Computed values

With r2SCAN, we obtain for non-crystalline Si<sub>0.57</sub>La<sub>0.43</sub>O<sub>x</sub>N<sub>y</sub> (N/(N+O) = 0.12) (remark: a learned potential made the glass) a calculated bandgap with tail states of 3.920 eV.
Calculations on non-crystalline Si<sub>0.71</sub>La<sub>0.29</sub>O<sub>1.855</sub> with HSE06 (remark: a learned potential made the glass) yield a calculated bandgap with tail states of 5.861 eV.
With HSE06, we obtain for non-crystalline Si<sub>0.68</sub>Sc<sub>0.26</sub>Ta<sub>0.06</sub>O<sub>x</sub>N<sub>y</sub> (N/(N+O) = 0.27) (remark: a learned potential made the glass) a calculated bandgap with tail states of 4.234 eV.
Calculations on amorphous Si78Al17Ta5 oxide with HSE06 (remark: a learned potential made the glass) yield a calculated bandgap with tail states of 5.674 eV.
With HSE06, we obtain for non-crystalline Si<sub>0.68</sub>Sc<sub>0.14</sub>Mg<sub>0.1</sub>Al<sub>0.08</sub>O<sub>x</sub>N<sub>y</sub> (N/(N+O) = 0.23) (remark: a learned potential made the glass) a calculated bandgap with tail states of 4.369 eV.
Calculations on non-crystalline Al<sub>0.65</sub>Si<sub>0.35</sub>O<sub>1.675</sub> with HSE06 (remark: a learned potential made the glass) yield a calculated bandgap with tail states of 5.549 eV.
Calculations on non-crystalline Si<sub>0.67</sub>Al<sub>0.33</sub>O<sub>x</sub>N<sub>y</sub> (N/(N+O) = 0.32) with HSE06 (remark: a learned potential made the glass) yield a calculated bandgap with tail states of 4.705 eV.
Calculations on non-crystalline Si<sub>0.84</sub>Ta<sub>0.16</sub>O<sub>x</sub>N<sub>y</sub> (N/(N+O) = 0.26) with r2SCAN (remark: a learned potential made the glass) yield a calculated bandgap with tail states of 2.544 eV.
With HSE06, we obtain for non-crystalline Mg<sub>0.5</sub>Si<sub>0.5</sub>O<sub>x</sub>N<sub>y</sub> (N/(N+O) = 0.36) (remark: a learned potential made the glass) a calculated bandgap with tail states of 4.053 eV.
Calculations on non-crystalline Si<sub>0.43</sub>Al<sub>0.34</sub>Sc<sub>0.16</sub>Ti<sub>0.07</sub>O<sub>x</sub>N<sub>y</sub> (N/(N+O) = 0.16) with HSE06 (remark: a learned potential made the glass) yield a calculated bandgap with tail states of 4.057 eV.
With HSE06, we obtain for non-crystalline Si<sub>0.57</sub>Ta<sub>0.43</sub>O<sub>2.215</sub> (remark: a learned potential made the glass) a calculated bandgap with tail states of 5.119 eV.